Computed values

Formula & Space group & Functional & Result \\
\hline
Ir1 P1 Zr1 & P-6m2, no. 187 & r²SCAN & crystal density 10.49 g/cc; signed distance to the hull of all other phases (positive above) 115 meV per atom; atomization energy per atom 6.55 eV/atom; DOS at EF 0.42 per eV per atom \\
MnF3 & Cmmm & r2SCAN+U & net spin moment 1.00 Bohr magnetons per atom \\
Al3 Fe8 V5 & Pm-3m, no. 221 & r²SCAN & heat of formation -0.18 eV/atom \\
Ca1 Mg1 N3 P1 & Cc, no. 9 & r²SCAN & mean atomic volume 12.1 A^3/atom \\
Ga(SO4)F & Cm & DD-RSH-CAM with spin-orbit coupling & computed band gap Eg 9.49 eV \\
Ca5 Ga1 Si2 & I4/mcm, no. 140 & r²SCAN & mean atomic volume 27.8 A^3/atom \\
F5 N3 S4 & P1, no. 1 & r2SCAN+rVV10 & crystal density 2.32 g/cc; signed distance to the hull of all other phases (positive above) 397 meV per atom; atomization energy per atom 3.16 eV/atom \\
Mg2NiSn & P63/mmc & GGA-PBE & crystal density 4.69 g/cc; atomization energy per atom 2.79 eV/atom; DOS at EF 0.43 per eV per atom \\